Calculated properties

vdW-DF-C09 predicts that SrCaSO in I41md (remark: doubtful: the cell and its end members may not have kept one structure) has a formation energy referenced to the I41/amd phases of SrCaO$_2$ and SrCaS$_2$ of 154.0 meV atom⁻¹.